First-principles data

Zn2Si2SbAs3 (space group C2), gap: G0W0, wavelength: 589, thickness: 500 / r²SCAN with spin-orbit coupling, by independent particles and with the shift to G0W0's gap / polarization-dependent absorption edge shift including spin-orbit effects 0.21 eV / solar cell efficiency limit η_max at 500 nm absorber thickness including spin-orbit interaction 24.7 % / high-frequency dielectric constant in the independent-particle approximation with spin-orbit coupling 10.99